Calculated properties

HSE06 + spin-orbit coupling predicts that conduction-band electrons in cubic NaBa<sub>4</sub>B<sub>3</sub>N<sub>6</sub> [Im-3m] has a largest ratio of power factor to scattering time at 300 K with a thermopower of at least 100 μV/K in magnitude of 4.0 ×10¹⁰ W/(m K² s) and a largest ratio of power factor to scattering time at 600 K with a thermopower of at least 100 μV/K in magnitude of 35 ×10¹⁰ W/(m K² s).

r2SCAN + spin-orbit coupling predicts that V4Ru5Pd [P4/mmm] has a MAE/V of 0.0022 MJ/m³ and a magnetocrystalline anisotropy (MCA) of 0.0010 meV per magnetic atom.

r2SCAN+rVV10 shifted to the HSE06 gap gives orthorhombic RbKAs<sub>3</sub> [Fmmm] a 589 nm refractive index of 1.16.

DFT (r2SCAN) gives tetragonal Y<sub>4</sub>Ru<sub>3</sub>Au [P4/mmm] an electric field gradient (EFG) V<sub>zz</sub> at gold nuclei of -18.1 ×10²¹ V/m², an Au-site field-gradient asymmetry parameter of 0.00, an absolute value of the nuclear quadrupole coupling constant of gold of 239 MHz and a highest ν<sub>NQR</sub>(Au) of 119 MHz.

GW (G0W0 from r2SCAN) predicts that double perovskite Sr₂MgUO₆ has a calculated band gap E<sub>g</sub> of 4.3 eV.

r2SCAN+rVV10 shifted to the HSE06 gap predicts that Rb8I3Br4 [C2/m] has a RI at 589 nm (vibration direction 59° from a) of 1.28, a refractive index (589 nm, 15° from c) of 1.48 and a n (E ∥ b, λ = 589 nm) of 1.48.

r2SCAN + spin-orbit coupling gives conduction-band electrons in tetragonal Ba<sub>4</sub>Bi<sub>2</sub>O [I4mm] (remark: The undoped crystal's own electrons and holes change the coefficient by 10 μV/K or more up to 10¹⁸ per cm³ at 600 K and up to 10¹⁹ at 900 K, and the second set's often at heavier doping and lower temperature too. Those values hang on the gap, and on giving electrons and holes the same relaxation time. r2SCAN usually makes a gap too narrow. HSE06 gives these bands a gap of 0.49 eV) a peak thermoelectric power factor per relaxation time at 600 K of 16 ×10¹⁰ W/(m K² s).

rev-vdW-DF2 predicts that hcp yttrium [P6<sub>3</sub>/mmc] has a G<sub>iso</sub> of 26.2 GPa, an isotropic modulus of elasticity E of 65.2 GPa, an isotropic Poisson's ratio of 0.242 and a C<sub>12</sub> of 24.3 GPa. In the lab, it shows a shear modulus of 25.8 GPa (hcp), a Young's modulus of 66.3 GPa (derived from other measured elastic data), a Poisson's ratio of 0.265 (hcp) and a C12 of 29.3 GPa (hexagonal, single crystal, 75 K).

r2SCAN + spin-orbit coupling gives chalcophanite (ZnMn<sub>3</sub>O<sub>7</sub>·3H<sub>2</sub>O) a manganese orbital moment m<sub>orb</sub> for S ∥ c of -0.014 μB and an orbital contribution to the Mn magnetic moment with spins oriented along the a axis of -0.012 μB.

DFT (r2SCAN) predicts that Pt₃ZnB [R-3m] has an electric field gradient (EFG) V<sub>zz</sub> at boron nuclei of -0.37 ×10²¹ V/m², an absolute value of the nuclear quadrupole coupling constant of boron of 0.365 MHz and a highest ν<sub>NQR</sub>(B) of 0.182 MHz.

DFT (r2SCAN) gives orthorhombic MoRh<sub>2</sub>Ir [Amm2] an electric field gradient (EFG) V<sub>zz</sub> at iridium nuclei of 3.91 ×10²¹ V/m², an Ir-site field-gradient asymmetry parameter of 0.51, an absolute value of the nuclear quadrupole coupling constant of iridium of 77.2 MHz and a highest ν<sub>NQR</sub>(Ir) of 40.2 MHz.

r2SCAN + spin-orbit coupling predicts that tetragonal Fe<sub>6</sub>AlGe [P4/mmm] has an aluminum orbital moment m<sub>orb</sub> for S ∥ c of -0.002 μB and an orbital contribution to the Al magnetic moment with spins oriented along the a axis of -0.003 μB.